Computed values

1. MgAg2SnS4 [P-42m], -3% biaxial strain in the (001) plane: HSE06 min. optical phonon freq. at Γ (imag. as negative) 36.53 cm^-1